Computed values

1. LaCu4Ga in F-43m, no. 216: r2SCAN + SOC hole-band spin splitting 40 meV, conduction band spin-splitting energy 0.00 meV
2. Cs2NaVO4 in P2_1/m, no. 11: r2SCAN + SOC hole-band spin splitting 0.00 meV, valence-band spin-splitting constant 0.00 eV Å, conduction band spin-splitting energy 0.00 meV, CB spin-splitting coefficient α 0.00 eV Å
3. AgF in P6_3/mcm, no. 193: r2SCAN + SOC hole-band spin splitting 0.00 meV, valence-band spin-splitting constant 0.00 eV Å, conduction band spin-splitting energy 0.00 meV, CB spin-splitting coefficient α 0.00 eV Å
4. KBr4 in P-1, no. 2: r2SCAN + SOC hole-band spin splitting 0.00 meV, valence-band spin-splitting constant 0.00 eV Å, conduction band spin-splitting energy 0.00 meV, CB spin-splitting coefficient α 0.00 eV Å